Calculated properties

clean Mo(110), C atom (bonded to H, C and 2 Co, and to 3 Mo of the surface) of intact adsorbed dicobalt hexacarbonyl tert-butylacetylene, at a coverage of 0.65/nm² / r²SCAN ΔSCF on r²SCAN+rVV10 geometries (remark: its lab check passed, but had no case like this; partly dissociated, with a bond stretched by over 18%) / core-level C 1s binding energy (from the Fermi level, calibrated to one measured line) 284.29 eV
(-111)-oriented monoclinic HfO2 after surface hydroxylation (2.3 × 10¹⁴ terminal and 2.3 × 10¹⁴ bridging OH groups/cm²), C atom (in C3NiO3; bonded to O and Ni, and to Hf of the surface) of the adsorbed product of the step Ni(CO)4 → Ni(CO)3* + CO, at a coverage of 0.76/nm² / PBEsol ΔSCF on r²SCAN+rVV10 geometries (remark: its lab check passed, but had no case like this; the product may have lower forms; less sure, as electrons probably drifted into a level that the hole pulls down) / core-level C 1s binding energy (from the vacuum level of the adsorbate-free surface, calibrated to one measured line) 292.31 eV
clean β-Si3N4(0001) surface, C atom (bonded to 2 H, C and Al, and to Si of the surface) of intact adsorbed AlEt3, at a coverage of 0.67/nm² / HSE06 ΔSCF on r²SCAN+rVV10 geometries (remark: its lab check passed, but had no case like this; the surface is metastable, as it has a lower form; at best metastable, as a reacted form is lower) / core-level C 1s binding energy (from the vacuum level of the adsorbate-free surface, calibrated to one measured line) 290.52 eV
bare Si(100), with buckled dimers (p(2×2)), C atom (bonded to 3 H and N; one of 4 alike) of intact adsorbed Hf(NEtMe)4, coverage 0.42 per nm² / r²SCAN ΔSCF on r²SCAN+rVV10 geometries (remark: its lab check passed, but had no case like this) / core-level C 1s binding energy (from the vacuum level of the adsorbate-free surface, calibrated to one measured line) 290.89 eV
α-cristobalite SiO2(101) with 4.9 single silanols per nm², C atom (in C8H19HfN2O2; bonded to 3 H and N; one of 2 alike) of the adsorbed product of the step O-Hf(NEtMe)3* + AcOH → O-Hf(NEtMe)2(OAc)* + HNEtMe (earlier: Hf(NEtMe)4 binds at O-H and loses NEtMe as HNEtMe), coverage 0.61 per nm² / r²SCAN ΔSCF on r²SCAN+rVV10 geometries (remark: its lab check passed, but had no case like this; the product may have lower forms) / core-level C 1s binding energy (from the vacuum level of the adsorbate-free surface, calibrated to one measured line) 290.57 eV
Ru(0001), with a quarter layer of O in hcp hollows (2×2), C atom (bonded to 3 H and O; one of 3 alike) of intact adsorbed Si(nPr)(OMe)3, coverage 0.57 per nm² / RPBE ΔSCF on r²SCAN+rVV10 geometries (remark: its lab check passed, but had no case like this) / core-level C 1s binding energy (from the Fermi level, calibrated to one measured line) 286.22 eV
amorphous Al2O3 bearing 7.2 OH groups per square nanometer, C atom (bonded to H, 2 C and Hf; one of 8 alike) of intact adsorbed Hf(MeCp)2Me(OMe), at a coverage of 0.45/nm² / HSE06 ΔSCF on r²SCAN+rVV10 geometries (remark: its lab check passed, but had no case like this; one small patch, and a learned potential made the glass; the surface is metastable, as it has a lower form; a bond of the surface opens) / core-level C 1s binding energy (from the vacuum level of the adsorbate-free surface, calibrated to one measured line) 289.50 eV
(100)-oriented Si0.5Ge0.5 with a bare surface (tilted dimers, p(2×2) superstructure), C atom (bonded to 2 H, C and S) of intact adsorbed EtSH, at a coverage of 0.82/nm² / HSE06 ΔSCF on r²SCAN+rVV10 geometries (remark: its lab check passed, but had no case like this; one random arrangement of the alloy; less sure, as electrons probably drifted into a level that the hole pulls down) / core-level C 1s binding energy (from the vacuum level of the adsorbate-free surface, calibrated to one measured line) 290.72 eV
clean Cu(100), C atom (bonded to H, O and 2 C) of intact adsorbed iPrOH, at a coverage of 0.99/nm² / r²SCAN ΔSCF on r²SCAN+rVV10 geometries / core-level C 1s binding energy (from the Fermi level, calibrated to one measured line) 286.88 eV
clean Ir(111), C atom (bonded to 3 H and C; one of 3 alike) of intact adsorbed tBuOH, at a coverage of 0.98/nm² / r²SCAN ΔSCF on r²SCAN+rVV10 geometries (remark: its lab check passed, but had no case like this) / core-level C 1s binding energy (from the Fermi level, calibrated to one measured line) 284.27 eV
hydroxyl-covered monoclinic ZrO2(-111) with a bridging OH density of 4.5 × 10¹⁴ cm⁻², C atom (bonded to 3 H and C; one of 2 alike) of intact adsorbed acetone, at a coverage of 0.75/nm² / PBEsol ΔSCF on r²SCAN+rVV10 geometries (remark: its lab check passed, but had no case like this; a bond of the surface opens) / core-level C 1s binding energy (from the vacuum level of the adsorbate-free surface, calibrated to one measured line) 289.60 eV
bare W(110), C atom (bonded to 3 H and C) of intact adsorbed Si(nPr)Cl3, coverage 0.88 per nm² / PBEsol ΔSCF on r²SCAN+rVV10 geometries (remark: its lab check passed, but had no case like this; at best metastable, as a reacted form is lower) / core-level C 1s binding energy (from the Fermi level, calibrated to one measured line) 284.67 eV
bare TiO2 rutile (110) surface, C atom (in C5HF6O2; bonded to O and 2 C; one of 2 alike) of reacted hexafluoroacetylacetone (enol) (split into C5HF6O2 (on Ti) and H (on O)), at a coverage of 0.87/nm² / HSE06 ΔSCF on r²SCAN+rVV10 geometries (remark: its lab check passed, but had no case like this; other products may be lower) / core-level C 1s binding energy (from the vacuum level of the adsorbate-free surface, calibrated to one measured line) 293.48 eV